{"formula": "a-HfO₂ with an OH site density of 6.7 sites/nm²", "case": "(dimethylamino)trimethylsilane adsorbed, 1.19 nm² cell, gas at 10 Pa", "xc": "transition-state theory on ωB97M-V//r2SCAN+rVV10", "remark": "not checked against measurements; one patch of a glass that a learned potential made", "log10(equilibrium coverage) of the molecularly adsorbed species at 250 °C, as a fraction of sites and with reactions neglected": -3.7}